1. zincblende GaAs [F-43m]: r2SCAN+rVV10 magnetic moment 0.00 μB per atom
2. Y3AsS3 [Pm-3m]: r2SCAN+rVV10 magnetic moment 0.00 μB per atom
3. Na3SbO [Cmc21]: r2SCAN+rVV10 magnetic moment 0.00 μB per atom
4. Zn2SnSiN4 [Pmn21]: r2SCAN+rVV10 magnetic moment 0.00 μB per atom
5. Rh2ZnTe [Fm-3m]: r2SCAN+rVV10 magnetic moment 0.00 μB per atom
6. ZnBeSi2N4 [Pmc21]: HSE06 hybrid DFT magnetic moment 0.00 μB per atom
7. Cs2AgInCl6 double perovskite: r2SCAN+rVV10 magnetic moment 0.00 μB per atom
8. MoCo2Zn [Fm-3m]: r2SCAN meta-GGA magnetic moment 0.51 μB per atom
9. CeNbC2 [Pnma]: r2SCAN meta-GGA magnetic moment 0.00 μB per atom
10. K3Mn2F7 [I4/mmm]: r2SCAN+rVV10 magnetic moment 0.00 μB per atom
11. Ba2AlNbO6 [P-3m1]: r2SCAN meta-GGA magnetic moment 0.00 μB per atom
12. PrAgTe2 [P-421m]: r2SCAN+rVV10 (remark: 4f moments left out) magnetic moment 0.00 μB per atom
13. Pb5ZrTi4O15 [Cmm2]: r2SCAN meta-GGA magnetic moment 0.00 μB per atom
14. MgIn3 [Pm-3m]: r2SCAN+rVV10 magnetic moment 0.00 μB per atom
15. NdCu3Ni4O12 [Immm]: r2SCAN meta-GGA (remark: 4f moments left out) magnetic moment 0.10 μB per atom
16. Li2Mg27Zn8Hf2O40 [P1]: r2SCAN meta-GGA magnetic moment 0.00 μB per atom